Simulation summary

Calculations on the reaction Si3H8* → SiH3SiH2* + SiH3* on Si-terminated Mo3Si(110) precovered with 5.9 I per nm² (1.35 nm² cell) with harmonic transition-state theory on r2SCAN+rVV10//rev-vdW-DF2 (remark: the same calculation in rev-vdW-DF2 missed its lab check on clean surfaces' barriers; the layer rearranges into a higher form than its reference, and a lower one may exist; no saddle, and the path may rise further) yield a log10 of the reaction probability per collision from the gas (300 °C, if the layer doesn't block it) of -18.2.
With harmonic transition-state theory on optB88-vdW//rev-vdW-DF2, we obtain for Al(CH₃)₂Cl* dissociation to Al(CH₃)Cl* and CH₃* on the Al-terminated Al₃Ti(110) surface at a precoverage of 8.6 Br nm⁻² (supercell area of 1.4 nm²) (remark: the same calculation in rev-vdW-DF2 missed its lab check on clean surfaces' barriers; the layer has a lower arrangement that the search missed; counts from the reactant's rearranged layer; the top may be too high, as its layer is in a higher form than the reactant's; may include a further rebuilding of the surface; a lower path, on which other bonds change too, may exist; only an estimate, as no saddle converged; may be too fast, as any rise to the separated fragments isn't counted) a log10 of the reaction probability per collision from the gas (300 °C, if the layer doesn't block it) of -44.2.
With harmonic transition-state theory on optB88-vdW//rev-vdW-DF2, we obtain for the reaction Ni(tmeda)Cl2* → Ni(tmeda)Cl* + Cl* on Al/Ni-terminated NiAl(110) precovered with 3.0 CH3CH(CH2)CH3 per nm² (1.64 nm² cell, tmeda: tetramethylethylenediamine) (remark: the same calculation in rev-vdW-DF2 missed its lab check on clean surfaces' barriers; the barrier may be far too high, as the path may not begin at the reactant's lowest pose; any barrier to entering the layer is left out; may be too fast, as any rise to the separated fragments isn't counted) a log10 of the reaction probability per collision from the gas (300 °C, if the layer doesn't block it) of 0.0.
With harmonic transition-state theory on RPBE//rev-vdW-DF2, we obtain for the surface reaction HCOOH* → CHOH* + O* over Ir(111) in the presence of 1.9 adsorbed acac groups per nm² (1.61 nm² cell, acac: acetylacetonate) (remark: any barrier to entering the layer is left out) a log10 of the reaction probability per collision from the gas (300 °C, if the layer doesn't block it) of -15.1.
Calculations on CH₃OH* → CH₂OH* + H* on Rh(211) already carrying 9.4 × 10¹⁴ CO/cm² (supercell area of 1.07 nm²) with harmonic transition-state theory on rev-vdW-DF2 (remark: this method missed its lab check on clean surfaces' barriers; the barrier may be far too high, as the path may not begin at the reactant's lowest pose; any barrier to entering the layer is left out) yield a log10 of the reaction probability per collision from the gas (300 °C, if the layer doesn't block it) of -4.6.
With harmonic transition-state theory on rev-vdW-DF2, we obtain for the reaction Mo(CH2CHCH2)Cp(CO)2* → Mo(cyclo[CCHCHCHCH])(CH2CHCH2)(CO)2* + H* on Mo(110) precovered with 9.1 CO per nm² (supercell area of 1.75 nm²) (remark: this method missed its lab check on clean surfaces' barriers; the barrier may be far too high, as the path may not begin at the reactant's lowest pose; any barrier to entering the layer is left out; may be too fast, as any rise to the separated fragments isn't counted) a log10 of the reaction probability per collision from the gas (300 °C, if the layer doesn't block it) of -0.6.
With harmonic transition-state theory on RPBE//rev-vdW-DF2, we obtain for the elementary step Rh(CH₂CHCH₂)(CO)₂* → Rh(CO)₂* + CH₂CHCH₂* on RhAl(110) (Al/Rh termination) precovered with 4.0 C₂H₅ per nm² (supercell area of 1.01 nm²) (remark: DFT didn't follow the whole path; may be too fast, as any rise to the separated fragments isn't counted) a log10 of the reaction probability per collision from the gas (300 °C, if the layer doesn't block it) of -21.8.
Calculations on the reaction SiH4* → SiH3* + H* on Si-terminated CoSi2(111) precovered with 2.7 Me-amd per nm² (1.49 nm² cell, Me-amd: N,N'-dimethylacetamidinate) with harmonic transition-state theory on rev-vdW-DF2 (remark: this method missed its lab check on clean surfaces' barriers; the layer has a lower arrangement that the search missed; counts from the reactant's rearranged layer) yield a log10 of the reaction probability per collision from the gas (300 °C, if the layer doesn't block it) of -5.8.
Calculations on the reaction Ru(cymene)(tmm)* → Ru(cyclo[C(C(CH3)2)CHCHC(CH3)CHCH])(tmm)* + H* on Ru(0001) precovered with 10.1 H per nm² (1.59 nm² cell, cymene: p-cymene, tmm: trimethylenemethane) with harmonic transition-state theory on r2SCAN+rVV10//rev-vdW-DF2 (remark: the same calculation in rev-vdW-DF2 missed its lab check on clean surfaces' barriers; the search may have missed a lower arrangement of the layer; any barrier to entering the layer is left out; may be too fast, as any rise to the separated fragments isn't counted) yield a log10 of the reaction probability per collision from the gas (300 °C, if the layer doesn't block it) of 0.0.
With harmonic transition-state theory on rev-vdW-DF2, we obtain for Si₂H₆* dissociation into SiH₃SiH₂* and H* on Si-terminated NbSi₂(101̄2) with 9.1 preadsorbed Cl atoms per nm² (supercell area of 1.53 nm²) (remark: this method missed its lab check on clean surfaces' barriers; the layer has a lower arrangement that the search missed; the surface itself rearranges; counts from the reactant's rearranged layer; the top may be too high, as its layer is in a higher form than the reactant's; the search may have missed a lower arrangement of the layer; may include a further rebuilding of the surface; the barrier may be far too high, as the top wasn't joined to the reactant; getting through the layer probably has a higher barrier; no saddle, as the path falls straight to the products) a log10 of the reaction probability per collision from the gas (300 °C, if the layer doesn't block it) of -10.0.
Calculations on the decomposition of adsorbed NiCl₂ to adsorbed NiCl and adsorbed Cl on silicon-terminated NiSi₂(111) with 15.6 preadsorbed silicon atoms per square nanometer (supercell area of 1.15 nm²) with harmonic transition-state theory on r2SCAN+rVV10//rev-vdW-DF2 (remark: the same calculation in rev-vdW-DF2 missed its lab check on clean surfaces' barriers) yield a log10 of the reaction probability per collision from the gas (300 °C) of 0.0.
Calculations on the Ni(CO)₄* → Ni(CO)₃* + CO* step on a mixed Ni/Si-terminated NiSi(111) slab carrying 5.2 co-adsorbed Cl per nm² (supercell area of 1.16 nm²) with harmonic transition-state theory on optB88-vdW//rev-vdW-DF2 (remark: the same calculation in rev-vdW-DF2 missed its lab check on clean surfaces' barriers; the barrier may be far too high, as the path may not begin at the reactant's lowest pose; the layer rearranges into a higher form than its reference, and a lower one may exist; the search may have missed a lower arrangement of the layer; the barrier may be far too high, as the top wasn't joined to the reactant; no saddle, as the path falls straight to the products; may be too fast, as any rise to the separated fragments isn't counted) yield a log10 of the reaction probability per collision from the gas (300 °C, if the layer doesn't block it) of -9.7.